DFT-HSE06 run on FrZnI3 [Cmc21], (110) surface, 14.5 Å film finished: ionization potential = 6.26 eV
DFT-PBEsol run on Be2AlGaSi2N6 [P1] finished: hole mass (harmonic mean over directions) = 0.820 m_e, shear modulus (Hill average) = 145.4 GPa, Young's modulus (Hill average) = 355.8 GPa, highest zone-centre vibration of the computed cell = 860.3 cm⁻¹, energy of mixing from BeAlSiN3 and BeGaSiN3 in the Cc structure = 1.019 meV/atom, Poisson's ratio (Hill average) = 0.224
DFT-HSE06 run on Y6AuSe5(010) slab [C2/m, #12], film thickness 12.1 Å (remark: doubtful: it includes the strain energy of another functional's geometry) finished: surface energy = 0.89 J/m²
DFT-PBEsol run on scheelite-type SrMoO4 [I41/a], Mg substituting for Mo, 1 in 4 (remark: doubtful: it relaxed to a cell whose proportions differ from the given one's by over 8%) finished: net spin moment of the cell = 4 μB, largest spin moment on one atom = 0.717 μB
r2SCAN+rVV10 run on ZnS [P3m1, #156], Fe-on-Zn substitution (site 1 of 8), on 1 of 24 sublattice sites (remark: doubtful: the run may have ended in a false, metastable or unconverged electronic or spin state) finished: theoretical widest gap near the Fermi level = 1.040 eV, theoretical gap between filled and empty levels = 0.000 eV [measured: undoped ZnS (sphalerite, F-43m): band gap = 3.6 eV]
HISS run on FePd2Ni6(001) slab [C2/m, #12], film thickness 10.8 Å finished: theoretical band gap = 0.00 eV
r2SCAN+rVV10 run on Ti2NbB4 [Immm, #71], neutral B vacancy (3-fold site), 35-atom simulation cell finished: density of states within about 0.4 eV of the Fermi level = 0.339 states/eV per atom
DFT-r2SCAN run on ordered Mg0.5Zn1.5BiSbN4 [P1, #1] finished: theoretical band gap = 1.19 eV